Computed values

- orthorhombic magnesium silicon nitride, (010) surface, film 16.2 angstroms in thickness: r2SCAN meta-GGA ionization potential 5.7 eV
- pyrite-type platinum diantimonide (Pa-3, no. 205), neutral point defect Sb_Pt, 24-atom supercell: r2SCAN+rVV10 density of states N(E) averaged over approximately EF ± 0.4 eV 0.243 states/eV per atom
- Co5Fe7NiPt (Amm2, no. 38): DFT (PBE) E_form 0.0 eV atom⁻¹
- AuCuSn, film, in (001) orientation,, t ≈ 13 Å, outermost Sn atoms replaced with Si: AM05 (remark: doubtful) density of states N(E) averaged over approximately EF ± 0.2 eV 0.325 states/eV per atom